Simulation summary

At the ωB97M-V//r2SCAN+rVV10 level, the reaction O-H* + HfCl4 → O-HfCl3* + HCl on a-Si$_2$N$_2$O surface with 1.7 NH$_2$ nm⁻², 3.4 OH nm⁻² and 3.4 NH nm⁻² (supercell area of 1.18 nm²) (remark: not checked against measurements; its edge-sharing tetrahedra may be unusually reactive; one patch of a glass that a learned potential made; the adsorbed by-product has given its proton to another atom; the slab has a lower form) shows a reaction energy from the separated reactants to the adsorbed products of -1.11 eV and an energy of desorption of the volatile product of 0.64 eV.